Calculated properties

* OsGaAl in Fdd2, No. 43: DFT (r2SCAN) bulk elastic modulus 206 GPa
* Ba3LaBC25F5 in P3, No. 143: DFT (r2SCAN) bulk elastic modulus 117 GPa
* ordered Sn0.5Si0.5S2 in I-4, No. 82: DFT (r2SCAN) bulk elastic modulus 21 GPa
* Pt2Ga3 in P-3m1, No. 164: DFT (r2SCAN) bulk elastic modulus 148 GPa
* Ho14Si3As13 in P-6m2, No. 187: DFT (r2SCAN) bulk elastic modulus 85 GPa
* Y2CoIn in P4/mmm, No. 123: DFT (r2SCAN) bulk elastic modulus 67 GPa
* La2Hf3Te2 in I4/mmm, No. 139: DFT (r2SCAN) bulk elastic modulus 73 GPa
* Cs2MgBr4 in Pnma: r²SCAN+rVV10 bulk elastic modulus 13 GPa
* BaSr2La9Cu6N12 in C2/m, No. 12: DFT (r2SCAN) bulk elastic modulus 100 GPa
* GdAg24InRh6F48 in P-1, No. 2: DFT (r2SCAN) bulk elastic modulus 62 GPa
* NaCaMgZrCo3Si3 in P4/nmm, No. 129: r²SCAN+rVV10 bulk elastic modulus 47 GPa
* VCoSn4 in P4/nbm, No. 125: DFT (r2SCAN) bulk elastic modulus 90 GPa
* zincblende cobaltous oxide: r²SCAN+U bulk elastic modulus 144 GPa; vs lab value: CoO (Fm-3m): bulk modulus 185 GPa (polycrystal, 298 K)
* Al2SnS4 in P43212, No. 96: r²SCAN+rVV10 bulk elastic modulus 27 GPa
* Te3SO12 in P-1: r²SCAN+D4 bulk elastic modulus 54 GPa
* ordered Ge0.6875Si0.3125O2 in P-4, No. 81: DFT (r2SCAN) bulk elastic modulus 28 GPa
* SrAlSiN3 in Cc, No. 9: r²SCAN+rVV10 bulk elastic modulus 174 GPa
* ordered KIn0.5Ga0.5S2 in C2/c, No. 15: DFT (r2SCAN) bulk elastic modulus 30 GPa
* Zr2MnIr5B2 in P4/mbm, No. 127: DFT (r2SCAN) bulk elastic modulus 255 GPa
* TaW2MoTcO15 in P-1, No. 2: DFT (r2SCAN) bulk elastic modulus 43 GPa
* Sc4SeS4 in I4/m, No. 87: DFT (r2SCAN) bulk elastic modulus 83 GPa
* Ta7Ru16Al9 in P4/mmm, No. 123: DFT (r2SCAN) bulk elastic modulus 254 GPa
* HfTaN3 in R-3, No. 148: DFT (r2SCAN) bulk elastic modulus 259 GPa
* CsRh4Ge3 in P4/mmm: r²SCAN+rVV10 bulk elastic modulus 60 GPa